Calculated properties

amorphous In-Ga-Zn oxide (In:Ga:Zn = 1:1:2), O atom (bonded to 1 In, 1 Ga and 1 Zn; 2.99 Å from the defect) at an O vacancy (charge +2; the missing O was bonded to 1 In and 2 Ga; nearest metals In at 2.2 Å, Ga at 3.0 Å, Ga at 3.0 Å, Zn at 3.1 Å and Ga at 3.4 Å) by DFT-r2SCAN (remark: not checked against measurements; a learned potential made the glass; without the cell's charged background, about 0.2 eV higher per unit of positive charge; with the core hole its sign may differ) → O 1s BE shift (initial state only) vs. mean O BE of the defect-free film 0.17 eV, initial-state chemical shift of the O 1s XPS binding energy from the same atom's defect-free value 0.26 eV
a-InGaZnO (In:Ga:Zn = 4:2:3), O atom (bonded to 1 Ga and 3 Zn; 2.72 Å from the defect) at an O vacancy holding one H (charge -1; as H on metal; the missing O was bonded to 2 In and 2 Zn; nearest metals In at 2.1 Å, Zn at 2.2 Å, Zn at 2.3 Å, In at 2.4 Å and In at 2.8 Å) by DFT-r2SCAN (remark: not checked against measurements; a learned potential made the glass; it may ionize in a larger cell; metals trap two of the electrons, and in HSE06 such forms are almost never as stable as charge +1; without the cell's charged background, about 0.2 eV higher per unit of positive charge; with the core hole its sign may differ) → O 1s BE shift (initial state only) vs. mean O BE of the defect-free film 0.27 eV, initial-state chemical shift of the O 1s XPS binding energy from the same atom's defect-free value 0.14 eV
low-density amorphous InGaZnO4 (5.24 g/cm³), O atom (bonded to 2 Ga and 1 Zn; 2.28 Å from the defect) at interstitial H (charge -1; as a hydroxyl; nearest metals Zn at 2.4 Å, Ga at 2.6 Å, In at 2.6 Å, In at 2.7 Å and Ga at 2.9 Å) by DFT-r2SCAN (remark: not checked against measurements; a learned potential made the glass; metals trap two of the electrons, and in HSE06 such forms are almost never as stable as charge +1; without the cell's charged background, about 0.2 eV higher per unit of positive charge; with the core hole its sign may differ) → O 1s BE shift (initial state only) vs. mean O BE of the defect-free film 0.07 eV, initial-state chemical shift of the O 1s XPS binding energy from the same atom's defect-free value 0.18 eV
a-InGaZnO (In:Ga:Zn = 1:2:1), O atom (bonded to 1 Ga and 2 Zn; to 1 In, 1 Ga and 2 Zn without the defect; 2.63 Å from the defect) at interstitial H (charge +1; as a hydroxyl; nearest metals Ga at 2.5 Å, In at 2.7 Å, Zn at 2.7 Å, In at 2.9 Å and Ga at 2.9 Å) by DFT-r2SCAN (remark: not checked against measurements; a learned potential made the glass; without the cell's charged background, about 0.2 eV higher per unit of positive charge; with the core hole its sign may differ) → O 1s BE shift (initial state only) vs. mean O BE of the defect-free film -0.10 eV, initial-state chemical shift of the O 1s XPS binding energy from the same atom's defect-free value 0.11 eV
a-InGaZnO (In:Ga:Zn = 10:1:1), O atom (bonded to 4 In; 3.32 Å from the defect) at interstitial H (charge -1; as H on metal; nearest metals In at 1.7 Å, In at 2.2 Å, Zn at 2.3 Å, Zn at 3.4 Å and In at 3.5 Å) by DFT-r2SCAN (remark: not checked against measurements; a learned potential made the glass; usually not the lowest form at this charge; includes a lasting rearrangement of the glass; without the cell's charged background, about 0.2 eV higher per unit of positive charge; with the core hole its sign may differ) → O 1s BE shift (initial state only) vs. mean O BE of the defect-free film 0.21 eV, initial-state chemical shift of the O 1s XPS binding energy from the same atom's defect-free value 0.03 eV
amorphous In-Ga oxide (In:Ga = 3:1), O atom (bonded to 3 In; 3.06 Å from the defect) at an O vacancy (charge +2; the missing O was bonded to 4 In; nearest metals In at 2.0 Å, In at 2.2 Å, In at 2.3 Å, In at 3.0 Å and Ga at 3.2 Å) by DFT-r2SCAN (remark: not checked against measurements; a learned potential made the glass; without the cell's charged background, about 0.2 eV higher per unit of positive charge; with the core hole its sign may differ) → O 1s BE shift (initial state only) vs. mean O BE of the defect-free film 0.05 eV, initial-state chemical shift of the O 1s XPS binding energy from the same atom's defect-free value 0.35 eV
amorphous Ga-Zn oxide (Ga:Zn = 1:2), O atom (bonded to 1 Ga and 2 Zn; 2.98 Å from the defect) at an O vacancy holding two H (charge +2; as one H on metal and a hydroxyl; the missing O was bonded to 2 Ga and 1 Zn; nearest metals Ga at 1.8 Å, Ga at 1.9 Å, Zn at 2.3 Å, Zn at 2.7 Å and Zn at 3.6 Å) by DFT-r2SCAN (remark: not checked against measurements; a learned potential made the glass; without the cell's charged background, about 0.2 eV higher per unit of positive charge; with the core hole its sign may differ) → O 1s BE shift (initial state only) vs. mean O BE of the defect-free film 0.45 eV, initial-state chemical shift of the O 1s XPS binding energy from the same atom's defect-free value 0.52 eV
amorphous ternary oxide containing indium and zinc in a mole ratio of 5 to 1, O atom (of a hydroxyl; neighbours In at 2.14 Å (which has 5 O), In at 2.22 Å (6 O), In at 2.33 Å (5 O); H at 1.001 Å; 1.0 Å from the defect) at interstitial H (charge +1; as a hydroxyl; nearest metals In at 2.5 Å, In at 2.6 Å, In at 2.7 Å, In at 2.9 Å and In at 3.0 Å) by DFT-r2SCAN (remark: not checked against measurements; a learned potential made the glass; without the cell's charged background, about 0.2 eV higher per unit of positive charge; with the core hole its sign may differ) → O 1s BE shift (initial state only) vs. mean O BE of the defect-free film 1.14 eV, initial-state chemical shift of the O 1s XPS binding energy from the same atom's defect-free value 1.17 eV